DFT results

MAX-phase Ta2GaC / DFT-PBEsol / volume 14.0 Å³/atom